DFT results

Compound & Symmetry & System & Functional & Remark & ω$_{max}$(Γ) [cm-1] \\
\hline
Ga1 N1 Y3 & Pm$\bar{3}$m, No. 221 & - & DFT-PBEsol & without LO-TO splitting & 451 \\
Hg4 S3 Se2 Zn1 & R3m, No. 160 & keeping the Cd$_{4}$ZnS$_{3}$Se$_{2}$ lattice & PET-OMAD-S (machine-learned potential) & without LO-TO splitting & 316 \\